DFT results

We ran GGA-PBEsol on the (010) surface of Al3As2Sb [Imm2] (18.6 Å film) and found that its electron affinity χ is 4.4 eV.
We ran GGA-PBEsol on a neutral V_Ru center in yttrium ruthenium silicide (YRu₂Si₂) [#139] (supercell size: 25 atoms) and found that its DOS near EF (about ±0.4 eV) is 0.556 states/eV per atom.
When the (10-10) surface of NiFe [R-3m] (4.4 Å film) is calculated with DFT-LDA (remark: doubtful: it includes the strain energy of another functional's geometry), the surface formation energy is 3.1 J m-2.
We ran PBE+D3(BJ) on the (112̄0) surface plane of In₃PAsSb [#156] (film thickness 6.5 Å) and found that its electron affinity χ is 4.4 eV.